DFT results

1. tetragonal GaIr8 [No. 139]: GAM formation energy -0.06 eV/atom
2. trigonal Re3S4Se2 [No. 156]: PET-OMAD-S (machine-learned potential) (remark: doubtful: it includes the strain energy of another functional's geometry) formation energy -0.24 eV/atom
3. orthorhombic VNaF3 [No. 74]: GGA-PBEsol formation energy -2.51 eV/atom
4. hexagonal AuAgCs6Se2 [No. 187]: AM05 formation energy -0.65 eV/atom
5. rhombohedral Al3GaSc2 [No. 166]: r²SCAN formation energy -0.57 eV/atom
6. tetragonal CdAuBaGe2 [No. 119]: rSCAN (remark: doubtful: it includes the strain energy of another functional's geometry) formation energy -0.47 eV/atom
7. orthorhombic Ag2SiSe3 [No. 36]: SevenNet-0 (machine-learned potential) formation energy -0.28 eV/atom
8. orthorhombic AlCuAgPt [No. 47]: DFT-LDA formation energy -0.39 eV/atom